Simulation summary

| crystal | symmetry | system | theory | remark | result |
|---|---|---|---|---|---|
| C16 Al2Cu | - | - | GGA-PBEsol | doubtful: the k-mesh, or the interpolation on it, may be too coarse | DOS within ~0.2 eV of EF 0.340 states/eV per atom |
| scandium monotelluride (ScTe) | F-43m | - | GGA-PBE | - | DOS within ~0.2 eV of EF 0.867 states/eV per atom; Fermi velocity averaged over the Fermi surface 3.418 10⁵ m/s |
| AgSn | R-3m | on the lattice of AgAl | GGA-PBEsol | - | DOS within ~0.2 eV of EF 0.303 states/eV per atom |
| LiNi2Si | P6_3/mmc | - | revTPSS | doubtful | DOS within ~0.2 eV of EF 0.555 states/eV per atom |
| GeHf3C3Sn | R3m | - | TPSS | - | DOS within ~0.2 eV of EF 0.241 states/eV per atom |
| Zr2TaNbN4 | Pmm2 | +1% biaxial strain in the (001) plane | LDA (VWN) | - | DOS within ~0.2 eV of EF 0.331 states/eV per atom |
| Si4GeC3 | P-43m | under uniaxial strain of +2% in the [111] direction, other dimensions fixed | GGA-PBE | doubtful | DOS within ~0.2 eV of EF 0.104 states/eV per atom |
| FeRhNiAl | Pmmm | on the lattice of FeRhPtAl | GGA-PBEsol | - | DOS within ~0.2 eV of EF 1.002 states/eV per atom; Fermi velocity averaged over the Fermi surface 2.331 10⁵ m/s; spin polarization near EF -71.47 %; maximum local spin moment 2.969 μB |
| NbWS3Se | P3m1 | +2% uniaxial strain along [11-20] | GFN1-xTB (tight binding) | - | DOS within ~0.2 eV of EF 0.781 states/eV per atom; E(ε) − E(0) 2.980 meV per atom; uniaxial stress σ (positive in tension) 2.670 GPa |
| VCo2AlO6 | R3 | - | r²SCAN | doubtful | DOS within ~0.2 eV of EF 0.390 states/eV per atom; spin polarization near EF 99.86 % |
| B2 LuAu | - | -2% (111) biaxial strain | revPBE+D3(BJ)+SOC | - | DOS within ~0.2 eV of EF 0.491 states/eV per atom; Fermi velocity averaged over the Fermi surface 6.783 10⁵ m/s |
| KAlRu2O6 | Imm2 | -0.5% (001) biaxial strain | r²SCAN | doubtful: the average over energy may be far from the value at the Fermi level itself, and can even change the other way | DOS within ~0.2 eV of EF 0.573 states/eV per atom |
| NbMoS3Se | - | two-dimensional structure, -1% in-plane biaxial strain | AM05 | - | DOS within ~0.2 eV of EF 0.617 states/eV per atom |
| PtPdSi2 | Pmn2_1 | in the PtNiSi2 lattice | WC | - | DOS within ~0.2 eV of EF 0.223 states/eV per atom |
| ordered AlP0.5Sb0.5 | P4/mmm | at a pressure of 3 GPa | GGA-PBE | - | DOS within ~0.2 eV of EF 0.506 states/eV per atom |
| W4BSe | I-4m2 | on the lattice of W4BS | GGA-PBE | - | DOS within ~0.2 eV of EF 0.775 states/eV per atom |